{"compound": "orthorhombic Hf0.5Zr0.5O2(100) on amorphous SiO2", "system": "Si atom (bonded to 1 H at 1.42 Å and 3 O at 1.61 to 1.66 Å; bonded to the added H; 1.1 Å into the amorphous SiO2 from the interface) at an O vacancy with added 2 H (charge 0; 0.3 Å into the amorphous SiO2 from the interface) in a stack", "method": "HSE06", "remark": "one small model of the interface; the alloy is an ordered stand-in; atoms move off their sites", "ground-state IAO charge of Si [e]": 1.52}